Simulation summary

ion-pair process e⁻ + FeF2(CO)2 → [FeF2(CO)]⁻ + [CO]⁺ + e⁻ (gas phase)
functional: r2SCAN-D4//ωB97X-D3(BJ)
remark: not checked against measurements
thermochemical onset at 0 K: 12.39 eV

gaseous IrCp(C2Me2)⁺, doublet, cation of: (2-butyne)(cyclopentadienyl)iridium
functional: ωB97X-D3(BJ)
ZPVE: 4.697 eV